DFT results

DFT-HSE06 predicts that Ga₂TeSeS [Cc] has a theoretical band gap Eg of 1.13 eV. r²SCAN+rVV10 shifted to the HSE06 gap predicts that ZnInBrCl₂ [P2₁/m] has a direct absorption onset at α = 1 μm⁻¹ of 3.83 eV, a theoretical excess of the optical onset over the energy gap of 0.02 eV, a direct absorption onset at α = 10 μm⁻¹ of 4.02 eV, a direct-transition absorption coefficient α(589 nm) of 0.00 per μm and a maximum theoretical PV efficiency for a 0.5-micrometer-thick absorber (direct absorption only) of 0.2 %.